Computed values

Compound, System, Method, Remark, Result
"a 4-atom Au cluster on bare cubic TaN(100), distorted", lowest flat-lying form, PBEsol, "a soft, vacancy-free slab, unlike the real crystal", "smallest Au-Au separation within the cluster 2.83 angstrom; d_min(N_surf) 2.62 angstrom; qB(cluster) -1.64 e; Σm_Hirshfeld over the cluster atoms (spin only) 0.0 Bohr magnetons; binding energy of the cluster to the surface, relative to the free cluster in the same frozen geometry (positive if bound) 6.85 eV"
parallel bilayer of PtSe2 on HfS2 midway between AbC AbC and AbC BcA stacking, "sites lettered from the bottom, anions in capitals, strained to a common lattice", HSE06-D3(BJ) on r2SCAN+rVV10 geometries, not checked against measurements, "out-of-plane potential difference (top minus bottom, in vacuum) -22.8 mV"
the gas-phase dissociative electron attachment e⁻ + HfCl3(OH) → HfCl3 + OH⁻, -, PBE0-D3(BJ)//ωB97X-D3(BJ), not checked against measurements, thermodynamic threshold energy at 0 K 4.05 eV
otherwise H-covered 4H-SiC(0001), "reaction SiH2(g) → SiH2* (addition to dangling bonds; one Si atom bonds to the bare site) at a bare Si atom, a neighbouring Si bears H, 0.98 nm² cell", r2SCAN+rVV10, -, "d_Si-Si (new bond, final state) 2.35 angstrom"